When C15 CaPd$_{2}$ is calculated with r2SCAN, the minimum optical phonon frequency ω$_{min}$ at the Γ point (imaginary modes negative) is 67.43 cm^-1.